Computed values

When a neutral C vacancy (site 5 of 5) in NbSi4C5 in P3m1 (70-atom cell) is calculated with r2SCAN, the mean outward displacement of first-shell atoms from the defect site is 0.127 Å and the largest atomic shift in the host crystal is 0.191 Å.
When a neutral W vacancy in W3Ni2N in P4_132, No. 213 (24 atoms/cell) is calculated with r2SCAN (remark: doubtful: the result may have an error that comes from the set-up or the analysis), the mean outward displacement of first-shell atoms from the defect site is -0.068 Å.